Simulation summary

alpha-cristobalite SiO2(101) with 4.9 surface hydroxyls per nm² present as single silanols, reaction OH* + BuSH → SBu* + H2O (BuSH = butanethiol), 1.63 nm² surface unit cell | optB88-vdW//r2SCAN+rVV10 (remark: r2SCAN+rVV10 missed its lab check on barriers) | activation barrier relative to the adsorbed state: 1.57 eV | E_TS − E(separated reactants): 0.73 eV
Si(100)-(2×1), with one H on each dimer atom, etch step H2O2(g) → H2O (near the surface, with no covalent bond to it) + O (on its neighbour Si and a further Si), with the surface's Si-Si parted (the first reaction of H2O2 near the Si-Si back bond of (*Si)2(*SiH)SiH), 1.18 nm² cell | r2SCAN+rVV10 (remark: this method missed its lab check on barriers; another bond may react more easily) | E_a from the adsorbed state: 0.73 eV | transition-state energy vs. reactants at infinite separation: 0.42 eV | backward reaction barrier: 5.39 eV | overall activation barrier (maximum energy increase from any state to a subsequent one): 0.73 eV